Calculated properties

With HSE, we obtain for N_O in a-Ga2O3 (mean over 6 sites with 4 Ga around the defect's anion, Fermi level at the conduction band minimum, against ½N2 and ½O2) (remark: a learned potential made the glass; not checked against measurements, and a related check on crystals missed) a charged-state formation energy (q = -1) of 3.16 eV.
Calculations on Ta2Co [I4/mcm, tetragonal] (geometry optimized at the r²SCAN level) with r²SCAN yield a Fermi velocity averaged over the Fermi surface of 3.38 ×10⁵ m/s.
Calculations on an O atom (bonded to 2 In, 1 Ga and 1 Zn; 3.32 Å from the defect) at an O vacancy (charge 0; the missing O was bonded to 2 Ga and 1 Zn; nearest metals Ga at 1.3 Å, Zn at 1.9 Å, Ga at 2.5 Å, Ga at 3.1 Å and Zn at 3.4 Å) in amorphous InGaZnO4 with LAK on r²SCAN geometries (remark: such values missed their lab check; a learned potential made the glass) yield a ¹⁷O quadrupolar coupling constant C_Q of 2.27 MHz.
With ωB97M-V//r²SCAN+rVV10, we obtain for the reaction Ti(CF3COO)2* + CF3COOH(g) → Ti(CF3COO)3* + H* (on O) at a top Ti atom (originally bonded to 5 O) on TiO2 (rutile, P4₂/mnm, clean (110) surface) (1.15 nm² surface cell) (remark: not checked against measurements; a state may be metastable; sensitive to the slab's thickness) a ligand-uptake reaction energy of -0.72 eV.